Crystal, Symmetry, Method, Shear modulus μ [GPa], Elastic modulus (E) [GPa], Poisson's ratio ν, Density [g/cm³], Bulk modulus [GPa], Ranganathan–Ostoja-Starzewski anisotropy index, experiment
BOS, P1, r2SCAN+rVV10, 18.3, 46.8, 0.28, 2.22, 15.0, 43, -
CeIrGe₃, I4mm, DFT (r2SCAN), 51.8, 134, 0.30, 9.30, 111, 0.15, -
Zr₂FeNiSb₂, I-42d, DFT (r2SCAN), 81.2, 204, 0.26, 7.95, 141, 0.19, -
Ir₂CoSi, Cmcm, DFT (r2SCAN), 109, 285, 0.31, 15.1, 248, 0.33, -
Rb₂(NH₃)₂C₂, C2/m, DFT (r2SCAN), 7.5, 19.9, 0.32, 2.53, 16.4, 3.3, -
YTiIr₂Al, I-4m2, DFT (r2SCAN), 26.9, 76.4, 0.42, 9.89, 152, 1.1, -
CaLaPtGe₂, C2/m, DFT (r2SCAN), 38.9, 99.3, 0.28, 7.27, 72.5, 0.38, -
TlSbO₃, P-31c, r2SCAN+rVV10, 25.9, 64.8, 0.25, 7.21, 25.7, 3.6, -
LaCu2AlSi, P4/nmm, DFT (r2SCAN), 63.6, 158, 0.24, 6.00, 102, 0.40, -
Ba₅LaSe₆, C2/m, r2SCAN+rVV10, 25.8, 65.1, 0.26, 5.24, 45.5, 1.4, -
cubic perovskite PbHfO₃, -, DFT (r2SCAN), 93.9, 240, 0.28, 10.2, 179, 0.31, "PbHfO3 (orthorhombic perovskite, Pbam): bulk modulus 142 GPa"
V₃Ru, Immm, DFT (r2SCAN), 98.0, 259, 0.32, 8.01, 239, 0.41, -
Ca₂PbO₄, Pbam, DFT (r2SCAN), 59.0, 152, 0.29, 6.04, 117, 0.42, -
Sc₂RhCuIn₄, Amm2, DFT (r2SCAN), 38.5, 102, 0.32, 7.47, 96.8, 1.9, -
DyNiSn, P-62m, DFT (r2SCAN), 59.2, 149, 0.26, 9.58, 104, 0.29, -
Zr2Ta2Rh, I4/mmm, DFT (r2SCAN), 56.8, 152, 0.34, 11.5, 162, 0.01, -
C26H22MnN12, P-1, r2SCAN+rVV10, 5.0, 13.3, 0.34, 1.50, 12.8, 6.0, -
BaCaGa₄, Imm2, DFT (r2SCAN), 33.9, 81.5, 0.20, 5.34, 45.2, 0.22, -
Ti2CoIr, P4/mmm, DFT (r2SCAN), 89.0, 233, 0.31, 10.1, 202, 0.22, -
Zr₄GaGe, P4/mcc, DFT (r2SCAN), 78.4, 193, 0.23, 6.95, 118, 0.20, -
Mg₂CdZnS₄, I-42m, DFT (r2SCAN), 22.7, 60.8, 0.34, 3.28, 64.0, 1.2, -
Zr10Sn3Sb3, P-62m, DFT (r2SCAN), 31.8, 86.8, 0.37, 7.49, 108, 1.8, -
SbOF3, P212121, DFT (r2SCAN), 32.3, 78.7, 0.22, 4.90, 45.9, 0.62, -
NbRhGa2, P4/mmm, DFT (r2SCAN), 73.7, 195, 0.32, 9.32, 182, 0.75, -